Calculated properties

According to MS1, VOF [Pnma] (remark: doubtful: it includes the strain energy of another functional's geometry) has a formation energy per atom of -2.83 eV per atom.
According to PBEsol, CrMn₂InN [Cmmm] has a length of lattice vector a of 5.439 Å, a unit cell dimension b of 5.509 Å and a cell length c of 3.874 Å.
According to PBEsol+U, the (001) facet of FeVO₄-IV (9.5 Å film) (remark: not the ground state) has a net magnetic moment μ of 0.83 μB per atom.
According to r²SCAN, the (110) facet of Y₄HfRh₅ [P4/mmm] (7.0 Å film) has a calculated electronic band gap of 0.00 eV.
According to r2SCAN+D3(BJ), an isolated sheet of TaNi₂Te₃ [P2₁/m] (1 layer) has a formation energy per atom of -0.28 eV per atom.
According to PBEsol, the (100) facet of Fe₂Pd₃Ni [C2/m] (15.8 Å film) has a work function Φ of 4.44 eV.
According to rVV10, TeBiCl [Cmc2₁] has a directional harmonic mean hole mass ⟨1/mh*⟩⁻¹ of 0.662 m_e.
At the HISS+SOC level, the (11-20) facet of BaPtZnIn [R3m] (6.7 Å film) shows a calculated electronic band gap of 0.00 eV.
At the HSE06+D3 level, Hf₃SnSe₈ [P2/m] shows an average interlayer spacing of 6.379 Å.
At the vdW-DF-C09 level, the (11-20) facet of B₅SbAs₄ [R3m] (3.4 Å film) (remark: doubtful: it includes the strain energy of another functional's geometry) shows a specific surface energy of 1.28 J m-2.
At the r2SCAN+SOC level, In substituting for Au (4-fold site) in Sr2Au3Al4Sb [P-4m2] (1 in 12) shows a substitutional energy of 0.63 eV.
At the PBEsol level, the (10-10) facet of Pt₅Al [P-62m] (12.4 Å film) shows a specific surface energy of 2.22 J m-2.
At the PBEsol level, CaZnO₂ [Pnma] shows a lowest zone-centre optic mode frequency (negative when imaginary) of 55.41 cm^-1.
At the HISS level, a neutral In vacancy (site 6 of 8) in In8P5As3 [P3m1] (48-atom cell) (remark: doubtful: the moment doesn't fit the electron count, so bands are partly filled on this k-mesh) shows a calculated largest eigenvalue gap in the neighborhood of the Fermi level of 0.328 eV, a calculated HOMO-LUMO gap of 0.000 eV, a total spin magnetic moment of the cell of 2 Bohr magnetons and a largest on-site spin moment of 0.470 Bohr magnetons.
At the PBEsol level, the (001) facet of Mg₄In₅Ga [P-1] (13.5 Å film) (remark: doubtful) shows a DOS within ~0.2 eV of EF of 0.391 states/eV per atom.
At the r2SCAN+D3(BJ) level, the (11-20) facet of Ti₆NO₂ [P-31m] (7.7 Å film) shows a calculated electronic band gap of 0.00 eV.